r²SCAN gives rhombohedral CoNi₃Se₆ in R3 a V/N of 17.2 Å3/atom.